DFT results

## N on C's site near the interface of nitrided SiO2 on the polar faces of 4H-SiC, 1.4 Å into the 4H-SiC from interface 1, the Si face, (0001), of 4H-SiC against nitrided SiO2
TASK results
remark: one site in one model; one charge is only metastable; the same calculation in HSE06 missed its lab check
ε(+1/0) − E_VBM, 4H-SiC: 3.12 eV